First-principles data

Calculations on AlIn2BiSe6 in C2/c, monoclinic with r2SCAN+rVV10 yield a shortest Al–Se bond length of 2.40 Å, a shortest In–Se bond length of 2.56 Å and a shortest Bi–Se bond length of 2.89 Å.

With DFT (r2SCAN), we obtain for CuMn4Hf5 in P4/mmm, tetragonal a shortest Hf–Mn bond length of 2.69 Å and a shortest Hf–Cu bond length of 2.81 Å.